DFT results

We ran HSE06 ΔSCF on r²SCAN+rVV10 geometries on a surface Hf atom (bonded to 6 O, and to N of the adsorbate; 1.8 Å below the adsorbate-free surface's top heavy atom; one of 2 alike) beside the adsorbed product of the step O-Hf(C5H5)(NMe2)2* + O3 → O-Hf(C5H5)(NMe2)(NMeCH2-OOOH)* (earlier: HfCp(NMe2)3 binds at O-H and loses NMe2 as HNMe2) on hydroxylated m-HfO2(-111) with terminal and bridging OH coverages of 2.3 and 2.3 nm⁻² (adsorbate coverage of 0.76 per nm²) (remark: its lab check passed, but had no case like this; the product may have lower forms; less sure for a transition metal in a compound) and found that its hafnium 4f7/2 core-electron binding energy shift (ΔCEBE) from the same level in the substrate is 0.03 eV.

We ran r²SCAN ΔSCF on r²SCAN+rVV10 geometries on a Hf atom (in C7H19HfN2O; bonded to O and 2 N, and to 2 O of the surface) of the adsorbed product of the step O-Hf(NEtMe)3* + MeOH → O-Hf(NEtMe)2(OMe)* + HNEtMe (earlier: Hf(NEtMe)4 binds at O-H and loses NEtMe as HNEtMe) on OH-terminated α-cristobalite SiO2(101) bearing 4.9 single Si–OH groups per square nanometer (adsorbate coverage of 0.61 per nm²) (remark: not checked against measurements; the product may have lower forms; less sure for a transition metal in a compound) and found that its chemical shift of the Hf 4f7/2 binding energy relative to hafnium bonded to 4 nitrogen atoms in gaseous tetrakis(ethylmethylamido)hafnium is 0.93 eV, its initial-state part of the Hf 4f7/2 shift (relative to Hf bonded to 4 N in gaseous Hf(NEtMe)4) is 1.20 eV and its final-state (screening) part of the Hf 4f7/2 shift (relative to Hf bonded to 4 N in gaseous Hf(NEtMe)4) is -0.27 eV.